Formula	Space group	Case	Functional	Remark	Result
HfN (hafnium nitride)	Fm$\bar{3}$m	point defect $\mathrm{In_{i}}$	optB86b-vdW on r2SCAN geometries	not checked against measurements; it pushes an atom of N off its site	dissolution energy of In, referenced to bulk In 12.88 eV
adatom-bearing W(110)	-	reaction W(CO)2* + CO(g) → W(CO)3* at the added W atom (originally bonded to 4 W), in-plane supercell area: 1.77 nm2	rev-vdW-DF2//r2SCAN+rVV10	not checked against measurements; a state may be metastable	ligand-uptake reaction energy -2.24 eV
fluorinated bixbyite Y$_{2}$O$_{3}$(111) with 3.1 F/nm²	-	reaction Y* + F* + Si(CH3)3(OCH3)(g) → Y(OCH3)* + SiF(CH3)3(g) at a top Y atom (originally bonded to 3 O and 3 F), in-plane supercell area: 1.94 nm2	ωB97M-V//r2SCAN+rVV10	not checked against measurements	ligand-uptake reaction energy 0.00 eV
alpha-cristobalite SiO$_{2}$ (101) surface carrying 4.9 × 10¹⁴ NH$_{2}$/cm²	-	band of the Si-N stretch of NH2 bonded to Si (one mode per cell) at the reacting site before the step N-H* + SiMe3(NMe2) → N-SiMe3* + HNMe2, slab model with a cell area of 1.6 nm²	r2SCAN+rVV10	not checked against measurements; one of several forms of this termination	infrared intensity I$_{⊥}$ (per cell, field perpendicular to the surface plane) 54 km/mol